Calculated properties

According to r2SCAN+rVV10, the LiGe₂As₃(111̄) surface (Cc, monoclinic) has a surface energy of 0.7 J/m².
According to r2SCAN+rVV10, the MnCd₄In₈Sn₃As₁₆(001) surface (I4̄m2, tetragonal) has a surface energy of 0.9 J/m².
At the r2SCAN level, the (11-20) surface of Fe2Co2Ge (R-3m) shows a surface energy of 2.1 J/m².
According to r2SCAN, the calcium cyanamide(011̄2) surface (R3̄m, rhombohedral) has a surface energy of 0.5 J/m².